compound & symmetry & method & mean distance from the V site to its 8 nearest neighbours [Å] \\
\hline
TaVRe2 & P2/m & PBE & 2.697 \\